When a (11-20) slab of TlSbTeO6 [#149] (t_film = 5.3 Å) is calculated with HISS, the calculated direct gap Eg,dir is 4.029 eV. We ran DFT (r2SCAN) on a chlorine dopant on a selenium site (next to 3 Cr and 1 Cu) in Cr4CuSnSe8 [#119] (1 out of 16) and found that its DOS near EF (about ±0.4 eV) is 0.240 states/eV per atom, its spin polarisation near the Fermi level is 49.33 %, its total spin moment per cell is 24.82 Bohr magnetons and its largest atomic spin magnetic moment is 3.243 Bohr magnetons.